DFT (r2SCAN) run on ZnIn2SnP4 (space group I-42m) finished: electronic permittivity = 10.1, ionic permittivity = 2.67, refractive index = 3.19, birefringence = 0.004, reflectance below the gap = 0.273, electronic polarisability = 34.7 Å³ per formula unit
DFT (r2SCAN) run on zeolite Li-ABW (LiAlSiO4·H2O) finished: electronic permittivity = 2.33, ionic permittivity = 3.66, refractive index = 1.53, birefringence = 0.030, reflectance below the gap = 0.044, electronic polarisability = 7.74 Å³ per formula unit
r²SCAN+U+rVV10 and HSE06 run on hexagonal RbMnCl3 (remark: has imaginary modes) finished: electronic permittivity = 2.93, ionic permittivity = 6.34, refractive index = 1.71, birefringence = 0.018, reflectance below the gap = 0.069, electronic polarisability = 12.1 Å³ per formula unit; vs lab value: refractive index = 1.7036 (hexagonal, at 605 nm, along c)
hybrid DFT (HSE06) run on ZrCuSiAs-type LaZnAsO finished: electronic permittivity = 8.36, refractive index = 2.89, birefringence = 0.401, reflectance below the gap = 0.236, electronic polarisability = 12.9 Å³ per formula unit
hybrid DFT (HSE06) run on Sr2FeOsO6 (space group Fm-3m) finished: electronic permittivity = 5.88, refractive index = 2.43, birefringence = 0.000, reflectance below the gap = 0.173, electronic polarisability = 18.1 Å³ per formula unit
r²SCAN and HSE06 run on Ba2Ag(BO3)2 (space group C2/m) finished: electronic permittivity = 4.15, ionic permittivity = 6.07, refractive index = 2.04, birefringence = 0.646, reflectance below the gap = 0.117, electronic polarisability = 19.3 Å³ per formula unit
DFT (r2SCAN) run on Lu6UO12 (space group R-3) finished: electronic permittivity = 4.32, ionic permittivity = 11.0, refractive index = 2.08, birefringence = 0.050, reflectance below the gap = 0.123, electronic polarisability = 31.8 Å³ per formula unit
r²SCAN and HSE06 run on Ca2ScRuO6 (space group P2_1/c) finished: electronic permittivity = 5.18, ionic permittivity = 20.0, refractive index = 2.28, birefringence = 0.034, reflectance below the gap = 0.152, electronic polarisability = 16.4 Å³ per formula unit
r²SCAN and r²SCAN+rVV10 run on BaSrZnAs2 (space group Cmc2_1) finished: electronic permittivity = 9.48, ionic permittivity = 7.78, refractive index = 3.08, birefringence = 0.036, reflectance below the gap = 0.260, electronic polarisability = 25.0 Å³ per formula unit
DFT (r2SCAN) run on LaY3O6 (space group Ia-3) finished: electronic permittivity = 3.83, ionic permittivity = 11.1, refractive index = 1.96, birefringence = 0.000, reflectance below the gap = 0.105, electronic polarisability = 18.2 Å³ per formula unit
DFT (r2SCAN) run on Li2Cr2O7·2H2O (space group C2/c) finished: electronic permittivity = 2.93, ionic permittivity = 3.67, refractive index = 1.71, birefringence = 0.068, reflectance below the gap = 0.069, electronic polarisability = 16.9 Å³ per formula unit
hybrid DFT (HSE06) run on Sm2Ti2O7 (space group Fd-3m) finished: electronic permittivity = 4.96, refractive index = 2.23, birefringence = 0.000, reflectance below the gap = 0.145, electronic polarisability = 18.2 Å³ per formula unit
r²SCAN+U and HSE06 run on TiVO4 (space group Cm) finished: electronic permittivity = 5.42, ionic permittivity = 21.0, refractive index = 2.33, birefringence = 0.274, reflectance below the gap = 0.159, electronic polarisability = 9.64 Å³ per formula unit
PBEsol+U run on CrVO4-type VPO4 (space group Cmcm) finished: electronic permittivity = 4.07, ionic permittivity = 4.95, refractive index = 2.02, birefringence = 0.204, reflectance below the gap = 0.114, electronic polarisability = 7.77 Å³ per formula unit
hybrid DFT (HSE06) run on K2Li3FeO4 (space group P2_1/c) finished: electronic permittivity = 2.97, refractive index = 1.72, birefringence = 0.014, reflectance below the gap = 0.071, electronic polarisability = 11.7 Å³ per formula unit
hybrid DFT (HSE06) run on K3B3O4(OH)4·2H2O (space group Cmc21) finished: electronic permittivity = 2.27, refractive index = 1.51, birefringence = 0.044, reflectance below the gap = 0.041, electronic polarisability = 16.9 Å³ per formula unit
r²SCAN and HSE06 run on LaCuMnSe3 (space group P2_1/m) finished: electronic permittivity = 7.83, ionic permittivity = 12.2, refractive index = 2.80, birefringence = 0.164, reflectance below the gap = 0.224, electronic polarisability = 22.7 Å³ per formula unit
r²SCAN and r²SCAN+rVV10 run on RbCu2TaSe4 (space group Ama2) finished: electronic permittivity = 5.45, ionic permittivity = 2.32, refractive index = 2.33, birefringence = 0.222, reflectance below the gap = 0.160, electronic polarisability = 29.6 Å³ per formula unit
hybrid DFT (HSE06) run on NdOCl (space group P4/nmm) finished: electronic permittivity = 3.92, refractive index = 1.98, birefringence = 0.056, reflectance below the gap = 0.108, electronic polarisability = 6.57 Å³ per formula unit
hybrid DFT (HSE06) run on BaZnSe2 (space group Pnma) finished: electronic permittivity = 5.24, refractive index = 2.29, birefringence = 0.071, reflectance below the gap = 0.154, electronic polarisability = 16.2 Å³ per formula unit
hybrid DFT (HSE06) run on Ga(SO4)F (space group C2/c) finished: electronic permittivity = 2.59, refractive index = 1.61, birefringence = 0.050, reflectance below the gap = 0.054, electronic polarisability = 6.48 Å³ per formula unit
hybrid DFT (HSE06) run on Fe3F8·2H2O (space group P-1) finished: electronic permittivity = 2.50, refractive index = 1.58, birefringence = 0.091, reflectance below the gap = 0.051, electronic polarisability = 14.7 Å³ per formula unit
r²SCAN and HSE06 run on GaCr5S8 (space group Cm) (remark: has imaginary modes) finished: electronic permittivity = 8.86, refractive index = 2.98, birefringence = 0.280, reflectance below the gap = 0.247, electronic polarisability = 44.3 Å³ per formula unit, highest polar longitudinal frequency = 397 cm-1
PBEsol+U run on AgCuF4 (space group P21/c) finished: electronic permittivity = 3.59, ionic permittivity = 3.36, refractive index = 1.90, birefringence = 0.268, reflectance below the gap = 0.096, electronic polarisability = 8.87 Å³ per formula unit